Computed values

(0001)-oriented α-phase Al$_2$O$_3$ (initially adsorbate-free) with 2 Cl substituted per O removed, at 2.9 O removed per nm², removal of one surface atom as AlCl3(g), 1.37 nm^2 surface supercell by RPBE//r2SCAN+rVV10 (remark: not checked against measurements; an upper bound) → removal energy (at the easiest site found, with any ligands taken from the surface) 3.26 eV
Si(100)-(2×1) passivated with one Cl per dimer atom, in which 5.1 Cl/nm² have been swapped for F, removal of one surface atom as SiF(g), 1.18 nm^2 surface supercell by RPBE//r2SCAN+rVV10 (remark: not checked against measurements; an upper bound) → removal energy (at the easiest site found, with any ligands taken from the surface) 5.16 eV